Calculated properties

compound, space group, system, theory, remark, result
V2NbTaO6, "R3, #146", "Mo_V (site 1 of 2), substituted fraction x = 1/8", DFT (PBEsol), -, density of states within about 0.4 eV of the Fermi level 0.440 states/eV per atom; spin polarisation near the Fermi level -2.07 %; net spin moment of the cell 12.5 μB; largest spin moment on one atom 1.482 μB
B1 scandium monosulfide, -, "Zn_Sc, 12.5% Zn-doped", r2SCAN meta-GGA, -, density of states within about 0.4 eV of the Fermi level 0.595 states/eV per atom
Sn4Ag9Au3, "P3m1, #156", -, r2SCAN meta-GGA, -, density of states within about 0.4 eV of the Fermi level 0.330 states/eV per atom
NbRhNi8Al2, P4/mmm, "Pt substituting for Rh, 1 in 4", LDA (VWN), -, density of states within about 0.4 eV of the Fermi level 0.901 states/eV per atom
PdSe2 (palladium diselenide), "Pa-3, #205", "Ca_Pd, substituted fraction x = 1/16", DFT (PBEsol), -, density of states within about 0.4 eV of the Fermi level 0.543 states/eV per atom
Ti2GaN, P63/mmc, "C substituting for N, 25% C", optPBE-vdW, -, density of states within about 0.4 eV of the Fermi level 0.453 states/eV per atom
ZnTi4Ge7, "I-4m2, #119", "Si_Ge (site 3 of 5), 14.3% Si-doped", MN12-L, -, density of states within about 0.4 eV of the Fermi level 0.376 states/eV per atom
D022 VAl3, I4/mmm, "W substituting for Al (site 2 of 2), 3.7% W", r2SCAN meta-GGA, -, density of states within about 0.4 eV of the Fermi level 0.374 states/eV per atom
TaZr2HfSe8, "C2/m, #12", -, mBEEF, -, density of states within about 0.4 eV of the Fermi level 0.292 states/eV per atom
AlY3N, "Cmcm, #63", "V_Y (q = 0) (14-fold site), 30-atom host supercell", HSE12+SOC, -, density of states within about 0.4 eV of the Fermi level 0.456 states/eV per atom
Ni4PdCo3, "Pmm2, #25", "Au_Co (next to 6 Co, 2 Ni and 4 Pd), substituted fraction x = 1/12", v2-sregTM, -, density of states within about 0.4 eV of the Fermi level 1.047 states/eV per atom; spin polarisation near the Fermi level -69.27 %; net spin moment of the cell 31.67 μB; largest spin moment on one atom 1.877 μB
Ni5Pt3Fe4, "Pm, #6", "V_Ni (q = 0) (site 3 of 3), 24-atom host supercell", BLYP, -, density of states within about 0.4 eV of the Fermi level 0.973 states/eV per atom; spin polarisation near the Fermi level -50.59 %; net spin moment of the cell 30.78 μB; largest spin moment on one atom 2.834 μB
AgRb2Br3Cl, "Amm2, #38", -, MS-PBEl, -, density of states within about 0.4 eV of the Fermi level 0.347 states/eV per atom
Al5Ni4Ru, "P4/mmm, #123", -, HSE12s, -, density of states within about 0.4 eV of the Fermi level 0.292 states/eV per atom
Na2NiH4, I4/mmm, -, r2SCAN+rVV10, -, density of states within about 0.4 eV of the Fermi level 0.149 states/eV per atom
AlZnMg6, "P-6m2, #187", "Sn_Al, substituted fraction x = 1/6", DFT (PBEsol), -, density of states within about 0.4 eV of the Fermi level 0.386 states/eV per atom
NaPdTl2F6, I4/mmm, "Ge substituting for Tl, 1 in 6", r2SCAN+SOC, "doubtful: the average over energy may be far from the value at the Fermi level itself, and can even change the other way", density of states within about 0.4 eV of the Fermi level 0.217 states/eV per atom
Ga2IrV3Zr2, "Imm2, #44", -, mBEEF, -, density of states within about 0.4 eV of the Fermi level 0.941 states/eV per atom; spin polarisation near the Fermi level 11.05 %; largest spin moment on one atom 2.201 μB
Ga4Au3Sr2Sb, "C222, #21", "Si_Ga (site 2 of 3), substituted fraction x = 1/12", MS0, doubtful: the cell isn't fully relaxed, density of states within about 0.4 eV of the Fermi level 0.344 states/eV per atom
Al4Ni3Pt, "I4/mmm, #139", "V_Pt (q = 0), 32-atom host supercell", r2SCAN+rVV10, -, density of states within about 0.4 eV of the Fermi level 0.421 states/eV per atom
δ-Ni2Al3, -, -, HSE06 hybrid DFT, -, density of states within about 0.4 eV of the Fermi level 0.215 states/eV per atom
Au, Im-3m, "Ni substituting for Au, 1.85% Ni", HSE06 hybrid DFT, -, density of states within about 0.4 eV of the Fermi level 0.268 states/eV per atom
Bi3Sn3Cu4Au2, "P3m1, #156", "Zn_Au (next to 6 Bi and 2 Cu), substituted fraction x = 1/6", HSE12, -, density of states within about 0.4 eV of the Fermi level 0.347 states/eV per atom
Ca6MoO8, Fm-3m, -, DFT (PBEsol), -, density of states within about 0.4 eV of the Fermi level 0.256 states/eV per atom; spin polarisation near the Fermi level 96.89 %; largest spin moment on one atom 1.145 μB